Simulation summary

r2SCAN meta-GGA run on Al₄Y₄O₁₁ (P1, No. 1), (112) surface plane finished: surface energy = 1.56 J/m2
r2SCAN meta-GGA run on Ti₅KAs₆ (R3̄m, No. 166) finished: shear modulus = 47 GPa, Young's modulus = 118 GPa
HSE06 hybrid DFT run on WO₃ (P3̄c1, No. 165) finished: computed least direct gap = 3.21 eV [lab value: WO3 (P21/c): smallest direct gap 3.5 eV (direct optical gap, photoelectrochemical)]
r2SCAN meta-GGA run on IrMnTe (F4̄3m, No. 216), (111) surface plane finished: surface energy = 0.92 J/m2